tetragonal Hg2GeSiAs4 (I-4, #82), substitutional Ag impurity at the Hg site (site 1 of 2), 1 in every 8 substituted by SOGGA -> calculated E_gap (HOMO-LUMO) 0.000 eV
thortveitite-type In2Ge2O7 (C2/m, #12), substitutional Ir impurity at the In site, 1 in every 6 substituted by PBE0 -> calculated E_gap (HOMO-LUMO) 2.631 eV
monoclinic ordered HfSe1.5Te0.5 (P2/m, #10), neutral O at an interstitial site, 24-atom simulation cell by PBEsol -> calculated E_gap (HOMO-LUMO) 0.000 eV
4H-SiC, substitutional Ag impurity at the Si site (site 1 of 2), 1 in every 16 substituted by DD-RSH-CAM -> calculated E_gap (HOMO-LUMO) 0.000 eV